Simulation summary

Crystal & Space group & Method & Result \\
\hline
V$_2$FeCo$_9$ & P4/mmm & r²SCAN & mean net atomic charge of V from Bader analysis 1.08 e; mean net atomic charge of Fe from Bader analysis 0.32 e; mean net atomic charge of Co from Bader analysis -0.28 e \\
LaNi$_2$BiAs & P4/nmm & r²SCAN & mean net atomic charge of La from Bader analysis 1.55 e; mean net atomic charge of Ni from Bader analysis -0.23 e; mean net atomic charge of Bi from Bader analysis -0.48 e; mean net atomic charge of As from Bader analysis -0.61 e \\
NdMn$_6$Ge$_6$ & P6/mmm & r²SCAN & mean net atomic charge of Nd from Bader analysis 1.41 e; mean net atomic charge of Mn from Bader analysis 0.28 e; mean net atomic charge of Ge from Bader analysis -0.51 e \\
Rb$_2$SiCl$_5$F & I4mm & r2SCAN+rVV10 & mean net atomic charge of Rb from Bader analysis 0.88 e; mean net atomic charge of Si from Bader analysis 3.00 e; mean net atomic charge of Cl from Bader analysis -0.77 e; mean net atomic charge of F from Bader analysis -0.89 e \\
SrSn2Ge2 & P-3m1 & r²SCAN & mean net atomic charge of Sr from Bader analysis 1.41 e; mean net atomic charge of Sn from Bader analysis 0.10 e; mean net atomic charge of Ge from Bader analysis -0.81 e \\
C$_{14}$H$_{16}$ClNO$_2$ & P2$_1$ & r2SCAN+rVV10 & mean net atomic charge of C from Bader analysis 0.22 e; mean net atomic charge of H from Bader analysis 0.05 e; mean net atomic charge of O from Bader analysis -1.17 e; mean net atomic charge of N from Bader analysis -1.25 e; mean net atomic charge of Cl from Bader analysis -0.24 e \\
FeNi$_9$Si$_2$ & P4/mmm & r²SCAN & mean net atomic charge of Fe from Bader analysis 0.55 e; mean net atomic charge of Ni from Bader analysis -0.15 e; mean net atomic charge of Si from Bader analysis 0.42 e \\
LaHfNbN$_3$ & P2$_1$/m & r²SCAN & mean net atomic charge of La from Bader analysis 1.66 e; mean net atomic charge of Hf from Bader analysis 2.16 e; mean net atomic charge of Nb from Bader analysis 1.56 e; mean net atomic charge of N from Bader analysis -1.79 e \\
Tb$_3$OsO$_7$ & Cmcm & r²SCAN & mean net atomic charge of Tb from Bader analysis 2.21 e; mean net atomic charge of Os from Bader analysis 2.36 e; mean net atomic charge of O from Bader analysis -1.29 e \\
MgCu$_8$ & I4/mmm & r²SCAN & mean net atomic charge of Mg from Bader analysis 1.58 e; mean net atomic charge of Cu from Bader analysis -0.20 e \\
CsFeOsO6 & P312 & r2SCAN+U & mean net atomic charge of Cs from Bader analysis 0.94 e; mean net atomic charge of Fe from Bader analysis 1.94 e; mean net atomic charge of Os from Bader analysis 2.93 e; mean net atomic charge of O from Bader analysis -0.97 e \\
SrMg4In4 & P42/nmc & r²SCAN & mean net atomic charge of Sr from Bader analysis 1.39 e; mean net atomic charge of Mg from Bader analysis 1.38 e; mean net atomic charge of In from Bader analysis -1.72 e \\